Calculated properties

Task: estimate the r²SCAN shifted to the HSE06 gap result for monoclinic KCu$_2$(SO$_4$)$_2$(OH)·H$_2$O (Cm, #8).
Answer: absorption threshold for vertical transitions at α = 1 μm⁻¹ 4.22 eV, calculated E$_{onset}$ − E$_g$ 0.05 eV, absorption threshold for vertical transitions at α = 10 μm⁻¹ 4.27 eV, α$_{dir}$(589 nm) 0.00 per μm and ideal solar cell efficiency for a 0.5 μm thick absorber with direct absorption only 0.0 %

Task: estimate the r²SCAN shifted to the HSE06 gap result for monoclinic NaAlH$_3$BP$_2$O$_{10}$ (C2/c, #15).
Answer: absorption threshold for vertical transitions at α = 1 μm⁻¹ 8.72 eV, calculated E$_{onset}$ − E$_g$ 0.70 eV, absorption threshold for vertical transitions at α = 10 μm⁻¹ 9.60 eV, α$_{dir}$(589 nm) 0.00 per μm and ideal solar cell efficiency for a 0.5 μm thick absorber with direct absorption only 0.0 %

Task: estimate the r²SCAN+rVV10 shifted to the HSE06 gap result for trigonal NaCaAlCl$_6$ (sodium calcium aluminum chloride) (P312, #149).
Answer: absorption threshold for vertical transitions at α = 1 μm⁻¹ 6.20 eV, calculated E$_{onset}$ − E$_g$ 0.27 eV, absorption threshold for vertical transitions at α = 10 μm⁻¹ 7.04 eV, α$_{dir}$(589 nm) 0.00 per μm and ideal solar cell efficiency for a 0.5 μm thick absorber with direct absorption only 0.0 %

Task: estimate the r²SCAN shifted to the HSE06 gap result for orthorhombic InSe$_2$O$_5$F (C222$_1$, #20).
Answer: absorption threshold for vertical transitions at α = 1 μm⁻¹ 5.03 eV, calculated E$_{onset}$ − E$_g$ 0.24 eV, absorption threshold for vertical transitions at α = 10 μm⁻¹ 5.12 eV, α$_{dir}$(589 nm) 0.00 per μm and ideal solar cell efficiency for a 0.5 μm thick absorber with direct absorption only 0.0 %